Calculated properties

Calculations on the reaction Si-H* + Sn(NMe2)4 → Si-Sn(NMe2)3* + HNMe2 (ligand exchange on a hydrogen-ended surface) on Si(100)-(2×1), with one H on each dimer atom (1.18 nm² cell) with r2SCAN+rVV10 yield a length of the new Sn-Si bond in the product of 2.59 Å.